- Hf2Co2Cu (space group P4/mbm, #127): PBEsol elastic constant C33 206.4 GPa, elastic constant C44 70.53 GPa, Poisson's ratio (Hill average) 0.378, longitudinal speed of sound in a polycrystal 4.300 km/s, transverse speed of sound in a polycrystal 1.903 km/s, elastic Debye temperature 260.9 K
- CuMo7 (space group P4/mmm): r2SCAN volume 15.3 Å³ per atom
- Cu2HgSnS2Se2 (space group C2, #5): PET-OMat-S (machine-learned potential) energy relative to the Fmm2 order 2.249 meV/atom
- CdHgZn3Se5 (space group Imm2): r2SCAN longest distance from Cd to its first shell of neighbours 2.638 Å
- BeCdZn2TeSe3 (space group Pm, #6): SevenNet-0 (machine-learned potential) shear modulus (Hill average) 15.73 GPa, Young's modulus (Hill average) 42.96 GPa, Poisson's ratio (Hill average) 0.366, longitudinal speed of sound in a polycrystal 3.787 km/s, transverse speed of sound in a polycrystal 1.742 km/s, elastic Debye temperature 200.7 K
- CuAlSSe (space group Cc), P1 order with 67% unlike pairs: HSE06 density 4.144 g/cm³, mean distance to the nearest neighbour 2.311 Å
- SnCd2S2Se (space group I4mm, #107), (110) in-plane biaxial strain of +1.5%, no out-of-plane cell relaxation: HSE06 calculated band gap 0.00 eV
- SrMg2Au2Pb2 (space group R-3m), on the lattice of SrMg2Au2Sn2: PBEsol density of states within about 0.2 eV of the Fermi level 0.309 states/eV per atom
- Cs2Sc2Bi2S (space group I4/mmm, #139): HSE06 (remark: doubtful: it includes the strain energy of another functional's geometry) energy of formation -1.10 eV per atom
- Nb3B4 (space group Immm, #71), +2.4% equibiaxial strain in (010): LDA (VWN) calculated band gap 0.00 eV [lab value: unstrained Nb3B4 (Immm): band gap = 0 eV (metallic, no gap)]
- Fe3Pd (space group Pmmn, #59): r2SCAN density of states within about 0.2 eV of the Fermi level 0.652 states/eV per atom, spin polarisation near the Fermi level -61.45 %, largest spin moment on one atom 3.190 μB
- SrCrFeP2 (space group I-4m2, #119): LDA (remark: doubtful: it relaxed to a cell whose proportions differ from the given one's by over 8%) energy of formation -0.84 eV per atom
- Cd6S2SeTe3 (space group P3m1, #156), (10-10) in-plane biaxial strain of -2.4%, no out-of-plane cell relaxation: HSE06 calculated band gap 0.90 eV
- VNi2Ga (space group P4/mmm, #123): PBEsol density of states within about 0.2 eV of the Fermi level 0.939 states/eV per atom, mean Fermi velocity 3.137 10⁵ m/s, shear modulus (Hill average) 75.51 GPa, Young's modulus (Hill average) 201.1 GPa, elastic constant C11 281.5 GPa, elastic constant C12 131.2 GPa
- Nb7W6O30 (space group P3, #143): r²SCAN+rVV10 density of states within about 0.4 eV of the Fermi level 0.362 states/eV per atom
- Pd8HgGe2 (space group C2/m, #12): MACE-MPA-0 (machine-learned potential) lowest optical phonon at the zone centre (negative if imaginary) 53.85 cm⁻¹